First-principles data

Compound; Space group; Theory; Remark; Energy of formation [eV/atom]; experiment
rhombohedral Mg2CdSnS4; R3m, no. 160; DFT (r2SCAN); -; -1.10; -
tetragonal In2SbSe; P4/mmm, no. 123; MS-B86bl; -; -0.21; -
orthorhombic BaLaSi2; Cmcm, no. 63; DFT (r2SCAN); -; -0.67; -
monoclinic LaSO3Cl; P21/m, no. 11; DFT (r2SCAN); -; -2.38; -
TaNbMn2; P4/mmm; r²SCAN+rVV10; -; -0.11; -
hexagonal manganese diselenide; P63/mmc, no. 194; rVV10; "not the ground state; doubtful: it relaxed to a cell whose proportions differ from the given one's by over 8%"; -0.29; MnSe2 (Pa-3): formation enthalpy -40 kcal/mol, or -0.578 eV/atom
CaAl2C2; P-3m1; DFT-PBEsol; -; -0.25; -
tetragonal Rh2AgIn3; P4/mmm, no. 123; hybrid DFT (HSE06); -; -0.42; -
Li2MgGa; Fm-3m; DFT (LDA); -; -0.24; -
Zn4SeS2Te; Pmm2; r²SCAN+rVV10; -; -0.61; -
rhombohedral Sc2GeSnO6; R3, no. 146; SevenNet-0 (machine-learned potential); -; -2.40; -
monoclinic TiRhAu; C2/c, no. 15; SG4; -; -0.55; -
tetragonal LaTiGaGe2; I-4m2, no. 119; DFT (r2SCAN); -; -0.64; -
monoclinic ScSb3Se4S2; Pm, no. 6; DFT (LDA); -; -0.68; -
Rh2B; Pnnm; r²SCAN+SOC; doubtful: it includes the strain energy of another functional's geometry; -0.29; -
rhombohedral Hf3BN; R3m, no. 160; DFT-PBEsol; -; -0.96; -
Ni2Cu2InSn; I4mm; DFT (r2SCAN); -; -0.03; -
tetragonal In4NAs2Sb; I-4, no. 82; PET-MAD-S 1.6 (machine-learned potential); -; -0.16; -
tetragonal FeCo2AlC; P4/mmm, no. 123; hybrid DFT (HSE06); doubtful: the run may have ended in a false, metastable or unconverged electronic or spin state; -0.01; -
LaAg2ZnIn; Cmcm; hybrid DFT (HSE06); -; -0.32; -
Sc2Mg; Cmcm; DFT-PBEsol; -; -0.03; -
Li2BaCaSb2; P-3m1; DFT-PBEsol; -; -0.97; -
tetragonal GaAl2PAs2; I-4m2, no. 119; DFT (r2SCAN); -; -0.60; -
rhombohedral ZnHfO3; R-3, no. 148; LAK; -; -2.99; -
triclinic ordered Ba0.5Sr0.5C2; P-1, no. 2; PET-OMat-S (machine-learned potential); -; -0.03; -
orthorhombic PdPtAu2Cu2In2; C222, no. 21; GAM; -; -0.26; -
orthorhombic ordered HfSe0.5S0.5; Imma, no. 74; hybrid DFT (HSE06); -; -1.28; -
tetragonal Hg2SnGeP4; I-4, no. 82; vdW-DF-cx; doubtful: it includes the strain energy of another functional's geometry; 0.06; -
rhombohedral Ti2HfMo2; R-3m, no. 166; r²SCAN+SOC; -; -0.10; -
TaPtGa; F-43m; DFT (r2SCAN); -; -0.70; -
hexagonal CaZnOTe; P63mc, no. 186; DFT-PBEsol; -; -1.61; -
Lu5ScBi3Te3; Cm; DFT (r2SCAN); -; -1.11; -